First-principles data

fluorinated monoclinic HfO₂(-111) surface with 18.3 F atoms per nm², recoil ejection of HfF from the surface, HfF launched outward along the surface normal with 12.42 eV, all its atoms at one velocity, 4 Hf-O and 4 Hf-F surface bonds, Hf 2.02 Å below the highest atom, 1.31 nm² cell at 0 K, single run, the outgoing fragment being the kicked atoms with any ligands still hanging on, minus any that broke away by r2SCAN molecular dynamics (remark: may be off, as the trajectory didn't conserve energy well) => E_kin,n of the outgoing fragment at 15.71 fs 11.27 eV, E_kin,n of the outgoing fragment at 32.27 fs 9.79 eV, E_kin,n of the outgoing fragment at 47.99 fs 8.66 eV, E_kin,n of the outgoing fragment at 67.23 fs 7.18 eV, E_kin,n of the outgoing fragment at 85.19 fs 5.48 eV, E_kin,n of the outgoing fragment at 109.19 fs 3.55 eV
bimolecular gas-phase exchange SiF₄ + TiCl₄ → SiClF₃ + TiCl₃F by ωB97X-D3(BJ) => entropy change from separated reactants to the transition state on the singlet potential energy surface at 298 K and 1 bar -153.8 J/(mol K), zero-point vibrational energy contribution to the enthalpy of activation from separated reactants along the singlet path 2.0 kJ/mol
reaction SiCl₃OH* → SiCl₃* + OH* on Si-terminated tetragonal WSi₂(112) precovered with 12.9 O per nm², 1.24 nm² surface supercell by harmonic transition-state theory on RPBE//rev-vdW-DF2 (remark: the surface itself rearranges; the layer rearranges into a higher form than its reference, and a lower one may exist; may include a further rebuilding of the surface; only an estimate, as no saddle converged) => log10 kb (s⁻¹ per site, unit coverages) at 300 °C -1.8
Ir(C2H4)2(acac) adsorbed on Ir(111) precovered with 11.2 Al per nm², 1.61 nm² cell, acac: acetylacetonate by rev-vdW-DF2 (remark: the surface itself rearranges; an adsorbed state may be short-lived; the search may have missed a lower arrangement of the layer) => adsorbate net charge from Bader charge analysis -3.34 e, adsorbate-induced work function change -0.60 eV, highest adsorbate normal-mode frequency (harmonic approximation) 3103 cm^-1
F-43m BAs containing 5.7×10²⁰ cm⁻³ of C_As defects (1.56% of As sites), periodically repeated neutral dopants, lattice constants fixed at the undoped r2SCAN values, no SOC by LAK on r2SCAN geometries (remark: not checked against measurements) => EV − EF (undoped host with the same number of holes in jellium) 0.249 eV
hydroxylated α-Al₂O₃ (0001) with a bridging OH density of 15.3 nm⁻², reaction O-H* + Ta(NtBu)(NMe2)3 → O-Ta(NtBu)(NMe2)2* + HNMe2 (first ligand exchange), 1.37 nm² surface cell by r2SCAN+rVV10 (remark: other bonds change too) => slab HOMO energy vs. vacuum after reaction (any gas-phase product removed) -5.05 eV, lowest unoccupied orbital energy of the slab on the vacuum scale after the step, once any gaseous product has left -0.96 eV, outward dipole moment change Δμ per cell after the reaction step, relative to the surface before it, excluding any gas-phase product 0.01 e Å
loss of one H atom from adsorbed CH₃OH to the Ru(0001) surface, leaving CH₂OH* and H*, at a C₂H₅ precoverage of 5.9 per nm², 1.02 nm² surface supercell by optB88-vdW//rev-vdW-DF2 (remark: not checked against measurements) => reaction energy with each species adsorbed separately 0.32 eV
hydroxylated α-cristobalite SiO₂(101) (single silanols, 4.9 OH/nm²), band of the Si-O stretch of OH bonded to Hf and Si (mixed with the Hf-O stretch of O bonded to Hf and La; one mode per cell) at the reacting site after the step La-O-H* + HfCl4 → La-O-HfCl3* + HCl (earlier: LaCp3 binds at O-H and loses Cp as CpH, then H2O replaces the grafted group's Cp with OH, releasing CpH (twice)), 1.6 nm² supercell by r2SCAN+rVV10 (remark: the product may have lower forms) => mean length of the bonds involved in the stretch 1.675 Å, longitudinal Cartesian force constant between the bonded atoms 19.0 eV/Å², band composition (share of the assigned motion) 55 %
reaction [Ce(H₃SiO₄)(H₂O)₇]³⁺ ⇌ [Ce(H₃SiO₄)(OH)(H₂O)₆]²⁺ + H⁺ in aqueous solution, ligand, in any protonation state: silicate by ωB97M-V/SMD//B3LYP-D4 with 12 explicit outer waters (remark: this method missed its lab check; the method's mean absolute error on like measurements is 1.6 log units) => negative base-10 logarithm of the acid dissociation constant at 25 °C -0.2, ΔrG° at 25 °C -1.3 kJ/mol
the reaction Rh(acac)(CO)2* → Rh(acac)(CO)* + CO* on Rh(111) precovered with 6.4 CH3 per nm², 1.57 nm² cell, acac: acetylacetonate by harmonic transition-state theory on r2SCAN+rVV10//rev-vdW-DF2 (remark: the same calculation in rev-vdW-DF2 missed its lab check on clean surfaces' barriers; any barrier to entering the layer is left out; the slab's lower magnetic state isn't used; may be too fast, as any rise to the separated fragments isn't counted) => log10 of the reactive sticking coefficient at 300 °C, neglecting site blocking by the layer 0.0
NbSi₂ (niobium disilicide) (space group P6₂22), free-standing [2-1-10] nanowire (d = 0.59 nm), Nb₃Si₆ per period, 9 atoms in total by PBEsol on rescaled r2SCAN geometries (remark: this method missed its lab check on elements' work functions; partly reconstructed from the ideal cut) => WF 4.17 eV
near-interface Si dangling bond (three N neighbours) with an extra S, SiO₂ on Si₃N₄, within non-crystalline Si₃N₄, 6.8 Å from interface no. 1 by r2SCAN (remark: one site in one model; a metastable level in HSE06; a lower structure may be missing; the passivant also bonds to other atoms; its rebonding leaves an atom further out short of a bond; the same calculation in HSE06 missed its lab check) => Fermi level above the amorphous Si₃N₄ VBM at which charge states +1 and 0 have equal formation energy 1.90 eV, Fermi level above the amorphous Si₃N₄ VBM at which charge states 0 and -1 have equal formation energy 1.26 eV
reaction Hf(CpH)Cl* → HfCl* + CpH* on Hf/N-terminated HfN(100) by harmonic transition-state theory on optB88-vdW//rev-vdW-DF2 (remark: the same calculation in rev-vdW-DF2 missed its lab check on barriers; DFT didn't follow the whole path) => log₁₀ of the forward rate constant kf (s⁻¹) at 200 °C -1.6, log₁₀ of the forward rate constant kf (s⁻¹) at 300 °C 0.9, log₁₀ of the forward rate constant kf (s⁻¹) at 400 °C 2.7, log10 kb (s⁻¹ per site, unit coverages) at 300 °C 9.1
3C-SiC(001)-2×1 with H on all other surface sites, reaction BH2* → BH* + H* (decomposition of an adsorbed fragment; the group's H moves to a surface Si atom that is bonded to its site) at the two atoms of one dimer (Si-BH2 and bare Si), surface cell area 1.52 nm² by r2SCAN+rVV10 (remark: other bonds change too; the surface rearranged as it relaxed) => d(H–Si) at the TS (bond formed) 2.78 Å, transition-state interatomic distance of the B–H bond broken in the reaction 2.14 Å, lower bound on the TS imaginary frequency 647 cm^-1
single absorbed water molecule (intact H₂O or 2 OH) in bulk amorphous Ga-Zn oxide, Ga:Zn = 5:1, at a site beside a void where it rests at charge 0 as a whole molecule, with O bonded to Ga at 2.14 Å by DD-PBE0 (remark: a learned potential made the glass; not checked against measurements, and a related check on crystals missed; one site in one model) => energy of two hydroxyls relative to the intact molecule 0.04 eV
(Gd, Si)-codoped HfO₂ in the antipolar Pbca structure (12.5% and 6.25% cation substitution, respectively, with compensating vacancies at 3.12% of O sites), cell and ions relaxed to zero stress, single Hf₂₆Gd₄Si₂O₆₂ SQS cell by r2SCAN+rVV10 (remark: not checked against measurements; the polar phase is strongly distorted) => energy above the polar orthorhombic phase (Pca2_1) -0.4 meV per formula unit
diamond-cubic Ge (space group Fd-3m), Ce on Ge's site by HSE06 (remark: an unsure finite-size correction; a charge may not be stable; not converged with the cell's size; this method missed its lab check on levels) => zero-phonon line for electron capture in charge state 0 0.51 eV, relaxation energy for electron capture in charge state 0 0.27 eV, average phonon energy for electron capture in charge state 0 15 meV, Huang–Rhys factor (lower bound) for electron capture in the 0 charge state 17.9, classical barrier height Eb for radiationless electron capture at defect charge 0 0.05 eV
amorphous multicomponent oxide with In, Ga and Zn cations in a mole ratio of 4:1:1, O atom (bonded to 2 In and 1 Ga at 1.84 to 2.10 Å), pristine structure from quench run 5 by r2SCAN with semicore states (remark: such values missed their lab check; a learned potential made the glass) => ¹⁷O quadrupole coupling C_Q (eQV_zz/h) 6.09 MHz
Hf (hafnium) (space group P6₃/mmc), vacancy-assisted vanadium migration, substituting for Hf, as a complex with a vacant Hf site by RPBE on r2SCAN geometries (remark: the same calculation in r2SCAN missed its lab check on differences between solutes) => diffusion activation energy at the equilibrium vacancy concentration 2.91 eV, Ea for diffusion at constant cv 0.67 eV
diamond (carbon), (Be(C) + Sn(C)) complex, lowest-energy configuration for each charge state by HSE06 => ΔEf (q = -1, EF = E_VBM) at a hydrostatic volume change ΔV/V0 = -1.5% 792 meV, ΔEf (q = -1, EF = E_VBM) at a hydrostatic volume change ΔV/V0 = +1.5% -778 meV, change in defect formation energy at -2% biaxial strain in the (001) plane, most favorable orientation, charge state -1, Fermi level at the VBM 1698 meV, change in defect formation energy at +2% biaxial strain in the (001) plane, most favorable orientation, charge state -1, Fermi level at the VBM -2089 meV, ΔE_form (-1% strain, uniaxial stress ∥ [110], q = -1, EF at VBM, most stable orientation) 331 meV, ΔE_form (+1% strain, uniaxial stress ∥ [110], q = -1, EF at VBM, most stable orientation) -586 meV
diamond cubic Si (space group Fd-3m), Pt on Si's site next to interstitial Si, net spin 1 μB at charge +1 and 0 μB at charge 0 by HISS (remark: it has rearranged away from the named sites; such values missed their lab check) => spectral width of the emission at T = 0 K (e⁻ capture, initial q = +1) 0.13 eV
MoSi₂ (molybdenum disilicide) (space group I4/mmm), free-standing [110] nanowire (d = 2 nm), Mo₃₆Si₇₀ per period, 106 atoms in total by r2SCAN (remark: not checked against measurements; magnetic here, unlike the bulk, perhaps spuriously) => energy ΔE above the bulk crystal at T = 0 K with Mo metal as the reservoir for atoms in excess of stoichiometry 0.409 eV/atom, surface energy per nominal area at 0 K (excess atoms referenced to Mo metal) 2.45 J/m²
Cu (copper) (space group Fm-3m), ordered Mo-for-Cu substitution (1 per 16 Cu sites), neutral Cu₁₅Mo cell of space group Im-3m, uniaxial tension along [110], other stress components relaxed by r2SCAN (remark: run without spin, though a magnetic state lies lower at the highest stress) => energy relative to the unstrained structure at 8.1% tensile strain 19.5 meV per atom, energy relative to the unstrained structure at 8.8% tensile strain 21.3 meV per atom, energy relative to the unstrained structure at 10% tensile strain 24.6 meV per atom
amorphous In-Ga oxide (In:Ga = 1:1), O atom (bonded to 2 In and 1 Ga at 1.85 to 2.16 Å), defect-free, quenched sample 7 by r2SCAN with semicore states (remark: such values missed their lab check; a learned potential made the glass) => ¹⁷O quadrupole coupling C_Q (eQV_zz/h) 5.71 MHz